Simulation summary

[r2SCAN+rVV10] bare W(110), reaction [C8H17O3P]H* + HfCl4 → [C8H17O3P]HfCl3* + HCl at a full inhibitor layer of octylphosphonic acid (bound by OctPO3H2 → PC8H18O3* + ½ H2; 5.4 per nm²), less one molecule per cell,, 1.48 nm² cell (remark: not checked against measurements; the reference layer relaxed to a lower form; the top may be a constrained point on the way into the layer): transition-state energy relative to the separated reactants = 2.61 eV
[RPBE//r2SCAN+rVV10] bare Ru(0001) surface, reaction Rh(acac)3 → Rh(acac)2* + acac* (Rh(acac)3 = tris(acetylacetonato)rhodium), 1.57 nm² supercell (remark: r2SCAN+rVV10 missed its lab check on barriers; from a constrained structure, not a true saddle): transition-state energy relative to the separated reactants = 1.95 eV
[HSE06-D3(BJ)//r2SCAN+rVV10] methylated amorphous SiO2 (a model of SiOCH), with 2.8 Si-CH3 and 1.4 OH per nm², reaction O-[C3H9Si]* + AlH3(NMe3) → O-AlH2(NMe3)* + [C3H9Si]H (AlH3(NMe3) = trihydrido(trimethylamine)aluminium) at a full inhibitor layer of (dimethylamino)trimethylsilane (bound by SiMe3(NMe2) + H* → SiC3H9* + C2H7N; 0.7 per nm²), 1.45 nm² cell (remark: not checked against measurements; an unconfirmed saddle; one patch of a glass that a learned potential made; the slab may have a lower form): transition-state energy relative to the separated reactants = 0.23 eV, surface reaction barrier starting from the adsorbed state = 0.82 eV
[r2SCAN+rVV10] clean TiN(100), reaction Ru(cymene)(chd) → Ru(chd)* + cymene* (Ru(cymene)(chd) = (1,3-cyclohexadiene)(p-cymene)ruthenium) at a full inhibitor layer of acetic acid (bound by AcOH → C2H3O2* + ½ H2; 5.6 per nm²), 1.78 nm² supercell (remark: not checked against measurements; a surface atom is drawn up, over an unknown barrier; from a constrained structure, not a true saddle; its electronic state is in doubt; the inhibitors move aside, over an unknown barrier): transition-state energy relative to the separated reactants = 5.47 eV, surface reaction barrier starting from the adsorbed state = 6.15 eV, shift of the transition-state energy by the inhibitor, inhibited less uninhibited surface, each at its best site = 5.65 eV
[optB88-vdW//r2SCAN+rVV10] bare Cu(111), reaction HfCp(OMe)3 → Hf(C5H5)(OMe)2* + OMe* (HfCp(OMe)3 = (cyclopentadienyl)trimethoxohafnium) at a full inhibitor layer of acetylacetone (enol) (bound by Hacac → C5H7O2* + ½ H2; 2.7 per nm²), less one molecule per cell,, 1.48 nm² cell (remark: not checked against measurements; a lower path may exist; the inhibitors move aside, over an unknown barrier): transition-state energy relative to the separated reactants = -0.10 eV, surface reaction barrier starting from the adsorbed state = 0.71 eV, shift of the transition-state energy by the inhibitor, inhibited less uninhibited surface, each at its best site = 0.26 eV
[HSE06-D3(BJ)//r2SCAN+rVV10] amine-functionalized monoclinic HfO2(001) bearing 3.8 bridging NH2 and 3.8 bridging OH groups per square nanometer, reaction O-H* + MoO2Cl2 → O-MoO2Cl* + HCl at a full inhibitor layer of aniline (bound by aniline + NH2* → C6H6N* + NH3; 3.8 per nm²), less one molecule per cell,, 1.06 nm² supercell (remark: not checked against measurements; from a constrained structure, not a true saddle; the slab has a lower form; the true top may be higher): transition-state energy relative to the separated reactants = -0.16 eV, surface reaction barrier starting from the adsorbed state = 1.51 eV, shift of the transition-state energy by the inhibitor, inhibited less uninhibited surface, each at its best site = 0.64 eV
[HSE06-D3(BJ)//r2SCAN+rVV10] a-Al2O3 with an OH site density of 7.2 sites/nm², reaction [C6H5N]H* + ZnEt2 → [C6H5N]ZnEt* + C2H6 (ZnEt2 = diethylzinc) at a full inhibitor layer of aniline (bound by aniline + OH* → C6H6N* + H2O; 4.5 per nm²), less one molecule per cell,, 1.11 nm² supercell (remark: not checked against measurements; an unconfirmed saddle; one patch of a glass that a learned potential made; the slab has a lower form): transition-state energy relative to the separated reactants = 0.87 eV
[r2SCAN+rVV10] amorphous MoO3 with 4.1 OH per nm² (a model of molybdenum's native oxide), reaction Ru(tmm)(CO)3 → Ru(tmm)(CO)2* + CO (Ru(tmm)(CO)3 = tricarbonyl(trimethylenemethane)ruthenium) at a full inhibitor layer of ethanol (bound by EtOH + OH* → C2H5O* + H2O; 3.4 per nm²), less one molecule per cell,, 1.46 nm² cell (remark: not checked against measurements; from a constrained structure, not a true saddle; one patch of a glass that a learned potential made): transition-state energy relative to the separated reactants = 0.95 eV, surface reaction barrier starting from the adsorbed state = 1.61 eV, shift of the transition-state energy by the inhibitor, inhibited less uninhibited surface, each at its best site = 0.16 eV
[rev-vdW-DF2//r2SCAN+rVV10] disordered RuO2 layer on Ru(0001), with 3.8 OH per nm² (a model of ruthenium's native oxide), reaction O-H* + Mo(NMe2)4 → O-Mo(NMe2)3* + HNMe2 (Mo(NMe2)4 = tetrakis(dimethylamido)molybdenum), 1.57 nm² cell (remark: r2SCAN+rVV10 missed its lab check on barriers; a lower path may exist; its electronic state is in doubt; one patch of a glass that a learned potential made): transition-state energy relative to the separated reactants = -3.28 eV
[optB88-vdW//r2SCAN+rVV10] bare Co(0001) surface, reaction RuCp2 → C10H9Ru* + H* (by C-H scission; RuCp2 = bis(cyclopentadienyl)ruthenium), 0.84 nm² supercell (remark: r2SCAN+rVV10 missed its lab check on barriers; a higher saddle may lie on the way): transition-state energy relative to the separated reactants = -0.43 eV
[HSE06-D3(BJ)//r2SCAN+rVV10] wurtzite CoO(0001) with 5.7 bridging OH per nm² (a model of cobalt's native oxide), reaction C4H9O3P* + H* + H2O → BuPO3H2 + OH* at a full inhibitor layer of butylphosphonic acid (bound by BuPO3H2 → PC4H10O3* + H*; 2.8 per nm²), 1.40 nm² cell (remark: r2SCAN+rVV10 missed its lab check on layers' densities and losses; a higher saddle may lie on the way; an unconfirmed saddle): transition-state energy relative to the separated reactants = 0.86 eV
[optB88-vdW//r2SCAN+rVV10] (2×1)-O/Mo(110) with 1/2 ML of O at 3-fold sites, reaction MoO2Cl2 → MoO2Cl* + Cl* at a full inhibitor layer of butanethiol (bound by BuSH → C4H9S* + ½ H2; 5.0 per nm²), less one molecule per cell,, 1.82 nm² supercell (remark: not checked against measurements; from a constrained structure, not a true saddle; the reference layer relaxed to a lower form; the top may be a constrained point on the way into the layer): transition-state energy relative to the separated reactants = -0.28 eV, shift of the transition-state energy by the inhibitor, inhibited less uninhibited surface, each at its best site = 1.46 eV